Compound  Space group  Method  ΔEf [eV/atom]
trigonal Cu3Cs2O2Br  P-3m1  r2SCAN+rVV10  -1.1